{"compound": "hydroxylated α-cristobalite SiO2(101) (single silanols, 4.9 OH/nm²)", "system": "band of the Si-O stretch of OH bonded to Si (2 modes per cell) at the reacting site after the step O-HfBr3* + NH3 → O-HfBr2(NH2)* + HBr (earlier: HfBr4 binds at O-H and loses Br as HBr), cell covering 1.6 square nanometres", "method": "r²SCAN+rVV10", "remark": "the product may have lower forms", "mean length of the stretching bonds [Å]": 1.612, "Cartesian force constant between the bond's two atoms (along the bond) [eV/Å²]": 29.0}